| Compound | Theory | Remark | Result |
|---|---|---|---|
| F diffusion in bulk hcp Ru | r2SCAN meta-GGA | this method missed its lab check | energy difference between substitutional F and the most stable state of F there 0.00 eV; ΔE(F_i) relative to the most stable F state there 1.39 eV |
| F diffusion along the Σ19 (116)[1-10] symmetric tilt grain boundary in bcc W | RPBE | the same calculation in r2SCAN missed its lab check | energy difference between substitutional F and the most stable state of F there 0.79 eV; substitutional fluorine–tungsten vacancy pair energy relative to the most stable fluorine state there 0.73 eV; ΔE(F_i) relative to the most stable F state there 0.00 eV |